evGW0@PBEsol run on AlSe [R-3m] finished: calculated smallest direct gap = 3.390 eV